Calculated properties

1. TiCu2Co2 (I4/mmm): DFT-PBEsol (remark: doubtful: the cell is unstable against strain in DFT) elastic constant C11 166.0 GPa, elastic constant C12 216.4 GPa, elastic constant C13 149.3 GPa, elastic constant C33 244.5 GPa, elastic constant C44 104.6 GPa